DFT results

trigonal MgZrTeO<sub>6</sub> (space group P312), +1% (11-20) biaxial strain | rSCAN | computed electronic band gap 3.1 eV
In3Ga2Al2P7 (space group I-4m2) | HSE06 | computed electronic band gap 2.1 eV
orthorhombic Mn<sub>2</sub>FeNi (space group Pmm2), at a pressure of 4 GPa | LDA | computed electronic band gap 0.0 eV
orthorhombic Mo<sub>3</sub>Ag (space group Immm) | HSE06 | computed electronic band gap 0.0 eV
ZnSiN2 (space group I-42d) | LDA | computed electronic band gap 3.3 eV
triclinic HfTiS<sub>2</sub>Se<sub>2</sub> (space group P1) | LDA | computed electronic band gap 0.0 eV
monoclinic Ag<sub>2</sub>CdSiSe<sub>3</sub>Te (space group Cm), +1.5% (100) biaxial strain | HSE06 | computed electronic band gap 1.1 eV
CrCu5 (space group P4/mmm) | MS-B86bl (remark: not the ground state; doubtful) | computed electronic band gap 0.0 eV
trigonal SrMoF<sub>6</sub> (space group P312), +1.6% (11-20) biaxial strain | HSE06 (remark: doubtful: the cells may differ in a second way, such as a distortion that only some of them made, so their differences needn't come from the stated change) | computed electronic band gap 2.3 eV
tetragonal ZrTiAu (space group I4mm), at the lattice parameters of ZrTiPd | TASK | computed electronic band gap 0.0 eV
monoclinic mercury(II) molybdate (HgMoO<sub>4</sub>) (space group C2/c), +0.8% uniaxial strain parallel to [100] | mTASK | computed electronic band gap 3.0 eV
Sc2GeSe (space group C2/m) | LAK | computed electronic band gap 0.0 eV
Ti2PdTe3Se3 (space group R3) | rVV10 (remark: doubtful: the gap is so narrow that the bands may be crossed or inverted) | computed electronic band gap 0.0 eV
InAlBP3 (space group No. 156), in the InAlBAs3 lattice | PBEsol (remark: doubtful: the gap is so narrow that the bands may be crossed or inverted) | computed electronic band gap 0.0 eV
trigonal Sn<sub>2</sub>P<sub>2</sub>Te<sub>5</sub> (space group P-3m1), at the lattice parameters of Ge<sub>2</sub>P<sub>2</sub>Te<sub>5</sub> | sX-LDA | computed electronic band gap 0.0 eV
InAlTe3 (space group Cmc21) | DD-r2SCANH+SOC | computed electronic band gap 1.2 eV
tetragonal manganese aluminum (MnAl) (space group P4/mmm), at a pressure of 15 GPa | HISS | computed electronic band gap 0.0 eV
tetragonal HgCd<sub>3</sub>Te<sub>4</sub> (space group I-42m) | HSEsol | computed electronic band gap 1.0 eV; vs measured: Cd0.75Hg0.25Te (alloy, F-43m): optical gap = 1.03 eV (film, electrodeposited, annealed at 300 C, optical absorption)
ZnBr3 (space group C2), on the lattice of HgBr3 | DD-PBE0 | computed electronic band gap 4.8 eV
monoclinic Ge<sub>5</sub>Si<sub>3</sub> (space group Pm) | vdW-DF2 | computed electronic band gap 0.3 eV
monoclinic Li<sub>2</sub>Al<sub>2</sub>Te<sub>3</sub>Se (space group C2) | HSE06 | computed electronic band gap 3.2 eV
orthorhombic CdZn<sub>4</sub>S<sub>4</sub>Se (space group Imm2) | r2SCAN+rVV10 | computed electronic band gap 2.0 eV
orthorhombic TiCuGaAl (space group Pmmm) | HSE12s | computed electronic band gap 0.0 eV
TiCo2Ga (space group I4/mmm) | LDA | computed electronic band gap 0.0 eV
tetragonal RhSn<sub>2</sub> (space group I4/mcm), +3% (110) biaxial strain | PBEsol | computed electronic band gap 0.0 eV; vs measured: unstrained RhSn2 (C16, I4/mcm): band gap = 0 eV (a metal, no gap)
rhombohedral SnZrBr<sub>6</sub> (space group R-3) | HSE06 | computed electronic band gap 2.6 eV
tetragonal Rb<sub>2</sub>HI (space group P4/mmm) | DD-PBE0 | computed electronic band gap 5.1 eV
orthorhombic Ga<sub>2</sub>Al<sub>2</sub>PSb<sub>3</sub> (space group Pmm2) | AM05 | computed electronic band gap 0.2 eV
Hf2N2S (space group P-3m1), +0.75% uniaxial strain along [0001] | AM05 | computed electronic band gap 0.8 eV
tetragonal B<sub>2</sub>NP (space group P-4m2) | GFN1-xTB (tight binding) | computed electronic band gap 2.8 eV
triclinic SnHfSiGeO<sub>7</sub> (space group P1), -2.4% uniaxial strain parallel to [001] | HSE06 | computed electronic band gap 4.1 eV
2H-silicon carbide, applied [1-100]–[0001] shear of +3% | HSE06 | computed electronic band gap 3.2 eV; vs measured: unstrained SiC (2H, P63mc): band gap = 3.2 eV